| Crystal | Space group | Theory | Result |
|---|---|---|---|
| potassium lithium oxide KLiO₂ | Cmme | r2SCAN | energy above competing phases 50 meV/atom |
| Fe3Rh4In | P4/mmm | r2SCAN | energy above competing phases 20 meV/atom; cohesive energy 5.06 eV/atom; states at Fermi level 0.70 per eV per atom |
| silver manganese iron oxide AgMnFeO₄ | P2/c | r²SCAN+U | energy above competing phases 49 meV/atom |
| BiSnGeO5 | P1 | r²SCAN+rVV10 | energy above competing phases 65 meV/atom |
| La3MoO6 | P-1 | r2SCAN | energy above competing phases 16 meV/atom; cohesive energy 6.72 eV/atom |
| thallium lead silicide Tl₅PbSi₃ | P2₁/m | r2SCAN | energy above competing phases 33 meV/atom; states at Fermi level 0.32 per eV per atom |
| manganese niobium oxide MnNbO₄ | I4₁md | r²SCAN+U | energy above competing phases 33 meV/atom |
| zinc indium tin oxide ZnIn₂SnO₆ | Ibca | r²SCAN+rVV10 | energy above competing phases 31 meV/atom |